Computed values

stack of HfO2 (monoclinic, (010) orientation) between TiN(001) electrodes with its oxygen content raised by 3.7 atoms/nm², O on N's site (in the electrode's outer plane; nearest its centre are O at 0.0 Å, Ti at 2.1 Å and Ti at 2.2 Å) in a stack by PBEsol on r2SCAN geometries (remark: atoms' shifts narrowly missed their lab check; one small model of the interface) => Ti 2p ΔBE due to the defect (initial state, single atom, r = 2.1 Å from the defect centre) 0.13 eV, change in Ti 2p binding energy on introducing the defect (initial-state model, 4-atom average at 2.2 Å from the defect centre) 0.06 eV, mean initial-state N 1s core-electron binding energy shift (ΔCEBE) induced by the defect on 2 atoms lying 2.9 Å from its centre, the lower in value of 2 classes at that radius -0.04 eV, defect-induced initial-state N 1s binding-energy shift averaged over 4 atoms 2.9 Å from the defect center (higher-valued of 2 site types at that distance) 0.01 eV, change in O 1s binding energy on introducing the defect (initial-state model, 2-atom average at 2.9 Å from the defect centre) 0.04 eV, N 1s ΔBE due to the defect (initial state, single atom, r = 3.0 Å from the defect centre) 0.01 eV
polar orthorhombic HfO2 in Pca2_1, vacancy–vacancy complex (Va_{Hf}–Va_{O}), charge -3, spin 1/2, on the O site with 3 Hf at a mean 2.10 Å, about C1 symmetry, nucleus: Hf with 7 O at 2.04 to 2.27 Å, 3.52 Å from the atom with the most spin by PBEsol on HSE06 geometries (remark: hardly checked against measurements for such a metal; the electron may be partly the host's own; the orbital term is left out, and may be large; the isotropic part lacks core polarization) => ¹⁷⁷Hf Fermi contact hyperfine interaction 31.5 MHz, dipolar ¹⁷⁷Hf hyperfine coupling constant T (A∥ = a_iso + 2T) 0.69 MHz
Si-doped m-HfO2 (P21/c), 3.12 cat% Si, cell and ions relaxed to zero stress, single Hf31SiO64 SQS cell by DFT-HSE06 (remark: not checked against measurements) => calculated E_g (counting any defect levels) 5.74 eV
e + Ir(CO)(NH3) → NH3 + Ir(CO)+ + 2e (dissociative ionization, gas phase) by r2SCAN-D4//ωB97X-D3(BJ) (remark: not checked against measurements) => 0 K thermochemical threshold energy 10.53 eV